Computed values

DFT (r2SCAN) run on monoclinic Sr2Pd3ZnAlGa3 in Cm, No. 8 finished: volume = 20.1 Å³/atom
DFT (r2SCAN) run on tetragonal MnPd3Ga2 in P4/mmm, No. 123 finished: volume = 14.6 Å³/atom
PET-MAD-S 1.6+D3(BJ) (machine-learned potential) run on triclinic SrCaIn2Al2TeSe7 in P1, No. 1 finished: volume = 28.1 Å³/atom
DFT (r2SCAN) run on alpha-Li2IrO3 in C2/m finished: volume = 8.9 Å³/atom